1. YCuAs2 (C2/m, No. 12), Sb at the As position (Sb_As) (4-fold site), 1 of 16 replaced: r2SCAN meta-GGA (remark: doubtful: the cells may differ in a second way, such as a distortion that only some of them made, so their differences needn't come from the stated change) density of electronic states g(E) within roughly 0.4 eV on either side of the Fermi level 0.181 states/eV per atom
2. YMnAl3 (Pm-3m): SCAN density of electronic states g(E) within roughly 0.4 eV on either side of the Fermi level 0.345 states/eV per atom